With r2SCAN shifted to the HSE06 gap + spin-orbit coupling, we obtain for Tl3AcAs2O6 [P-3m1] a static index of refraction (electronic only) of 2.18, an optical permittivity ε_opt of 4.74, a refractive index at 589 nm of 2.28, a birefringence Δn at long wavelengths of 0.065, a refractive-index anisotropy at 589 nm of 0.108 and a reciprocal dispersive power of 14.

Calculations on SrMn2As2 [I4/mmm] with r2SCAN shifted to the HSE06 gap yield a static index of refraction (electronic only) of 3.36, an optical permittivity ε_opt of 11.3, a refractive index at 589 nm of 3.75, a birefringence Δn at long wavelengths of 0.088, a refractive-index anisotropy at 589 nm of 0.399 and a lowest photon energy with direct absorption coefficient α_dir ≥ 1 μm⁻¹ of 1.38 eV.

With r2SCAN+rVV10 shifted to the HSE06 gap, we obtain for C18H16O6 [P-1] a static index of refraction (electronic only) of 1.89, an optical permittivity ε_opt of 3.57, a refractive index at 589 nm of 2.04, a birefringence Δn at long wavelengths of 0.600, a refractive-index anisotropy at 589 nm of 0.767 and a lowest photon energy with direct absorption coefficient α_dir ≥ 1 μm⁻¹ of 2.96 eV.

With r2SCAN+U shifted to the HSE06 gap, we obtain for CsCePdCl6 [C2] a static index of refraction (electronic only) of 1.70, an optical permittivity ε_opt of 2.89, a refractive index at 589 nm of 1.73, a birefringence Δn at long wavelengths of 0.147, a refractive-index anisotropy at 589 nm of 0.164 and a reciprocal dispersive power of 27.

Calculations on C13H12S2 [P21212] with r2SCAN+rVV10 shifted to the HSE06 gap yield a static index of refraction (electronic only) of 1.89, an optical permittivity ε_opt of 3.56, a refractive index at 589 nm of 1.95, a birefringence Δn at long wavelengths of 0.242, a refractive-index anisotropy at 589 nm of 0.282 and a reciprocal dispersive power of 20.

With r2SCAN+rVV10 shifted to the HSE06 gap, we obtain for NaTlOsCl6 [C2] a static index of refraction (electronic only) of 2.02, an optical permittivity ε_opt of 4.09, a refractive index at 589 nm of 2.17, a birefringence Δn at long wavelengths of 0.062, a refractive-index anisotropy at 589 nm of 0.226 and a lowest photon energy with direct absorption coefficient α_dir ≥ 1 μm⁻¹ of 1.59 eV.

With r2SCAN+rVV10 shifted to the HSE06 gap, we obtain for NaPuH2Br8 [P-1] a static index of refraction (electronic only) of 2.04, an optical permittivity ε_opt of 4.15, a refractive index at 589 nm of 2.23, a birefringence Δn at long wavelengths of 0.039, a refractive-index anisotropy at 589 nm of 0.683 and a lowest photon energy with direct absorption coefficient α_dir ≥ 1 μm⁻¹ of 1.74 eV.

Calculations on BaYZn3GaO7 [P63mc] with r2SCAN shifted to the HSE06 gap yield a static index of refraction (electronic only) of 1.87, an optical permittivity ε_opt of 3.49, a refractive index at 589 nm of 1.90, a birefringence Δn at long wavelengths of 0.004, a refractive-index anisotropy at 589 nm of 0.004 and a reciprocal dispersive power of 34.